Calculated properties

Within transition-state theory on r2SCAN+rVV10, bis(ethylbenzene)molybdenum adsorbed on a full inhibitor layer of aniline (bound by aniline → C6H6N* + ½ H2; 2.7 per nm²) on clean W(110) surface (1.48 nm² cell, gas at 10 Pa) (remark: not checked against measurements; a structure isn't fully relaxed; with estimated vibrations) is found to have a log10 θeq of the intact molecule at 250 °C, neglecting reactions of -5.9.